DFT results

BaSnZr$_{2}$O$_{6}$ [Pmm2], under biaxial strain of +1% in the (001) plane by DFT-r2SCAN => a 4.213 Å, b 8.440 Å, lattice parameter c 4.198 Å, calculated density 5.946 g/cc, mean nearest-neighbour distance 2.166 Å, minimum distance from O to its nearest neighbors 1.993 Å
SnGe$_{2}$SiO$_{8}$ [Imm2], under an applied pressure of 12 GPa by DFT-r2SCAN => a 6.135 Å, b 6.241 Å, lattice parameter c 5.783 Å, calculated density 6.300 g/cc, mean nearest-neighbour distance 1.818 Å, minimum distance from Si to its nearest neighbors 1.765 Å
BaEuTi2O6 [P4/mmm] by DFT-PBEsol => a 5.568 Å, lattice parameter c 3.918 Å, calculated density 6.576 g/cc, mean nearest-neighbour distance 2.124 Å
δ-molybdenum mononitride [P6$_{3}$mc] by DFT-PBEsol => a 5.684 Å, lattice parameter c 5.620 Å, calculated density 9.289 g/cc, mean nearest-neighbour distance 2.131 Å, minimum distance from Mo to its nearest neighbors 2.117 Å, maximum distance from Mo to its first-shell neighbors 2.203 Å [experiment: a = 5.725, c = 5.608 Å (hexagonal, N superlattice); MoN (hexagonal): density 9.2 g/cm³ (298 K)]
HfZr$_{4}$N$_{5}$ [I4/m], -0.5% [001] uniaxial strain by DFT-PBEsol => a 7.190 Å, lattice parameter c 4.515 Å, calculated density 8.729 g/cc, mean nearest-neighbour distance 2.247 Å, minimum distance from N to its nearest neighbors 2.237 Å, maximum distance from N to its first-shell neighbors 2.300 Å
V$_{2}$W$_{2}$CN$_{3}$ [Pmm2], under biaxial strain of -1% in the (001) plane by DFT-PBEsol => a 2.723 Å, b 2.791 Å, lattice parameter c 9.725 Å, calculated density 11.77 g/cc, mean nearest-neighbour distance 2.099 Å, minimum distance from W to its nearest neighbors 2.099 Å
1T-hafnium(IV) selenide by PBE+D3(BJ) => a 3.713 Å, lattice parameter c 6.080 Å, calculated density 7.694 g/cc, mean nearest-neighbour distance 2.666 Å, minimum distance from Hf to its nearest neighbors 2.666 Å, maximum distance from Hf to its first-shell neighbors 2.666 Å [experiment: a = 3.75 Å (hexagonal), density 7.46 g/cm³]
GaAlB2N4 [P-6m2], at 2 GPa by PBE+D3(BJ) => a 2.903 Å, lattice parameter c 11.76 Å, calculated density 3.374 g/cc, mean nearest-neighbour distance 1.676 Å, minimum distance from Al to its nearest neighbors 1.676 Å, maximum distance from Al to its first-shell neighbors 1.676 Å
ScCu$_{2}$InO$_{4}$ [P-3m1] by DFT-PBE => a 3.302 Å, lattice parameter c 11.59 Å, calculated density 5.327 g/cc, mean nearest-neighbour distance 1.927 Å, minimum distance from Sc to its nearest neighbors 2.152 Å, maximum distance from Sc to its first-shell neighbors 2.152 Å
PtPdTe4 [P2/m], +1% biaxial strain in the (001) plane by DFT-PBEsol => a 5.163 Å, b 4.082 Å, lattice parameter c 6.946 Å, calculated density 9.210 g/cc, mean nearest-neighbour distance 2.690 Å, minimum distance from Pt to its nearest neighbors 2.679 Å
Sn$_{3}$SiGe$_{2}$ [Imm2], under biaxial strain of -1% in the (001) plane by DFT-PBEsol => a 4.224 Å, b 4.249 Å, lattice parameter c 18.47 Å, calculated density 5.303 g/cc, mean nearest-neighbour distance 2.577 Å, minimum distance from Si to its nearest neighbors 2.483 Å
hexagonal iron monogermanide [P6/mmm], nonmagnetic calculation by DFT-PBE => a 5.004 Å, lattice parameter c 3.927 Å, calculated density 7.516 g/cc, mean nearest-neighbour distance 2.448 Å [experiment: FeGe (hexagonal, P6/mmm): a = 4.997 Å]